Computed values

Q: What does DFT (PBE) give for a neutral vacant W site in WTiSi₂ [Pmm2] (calculated in a cell of 32 atoms)?
A: The mean density of states in a window of roughly ±0.4 eV centred on EF is 0.511 states/eV per atom.

Task: estimate the RPBE result for the (010) face of Ca₂WN₂ [C2/m] (t_film = 10.3 Å).
Answer: mean density of states in a window of roughly ±0.2 eV centred on EF 0.454 states/eV per atom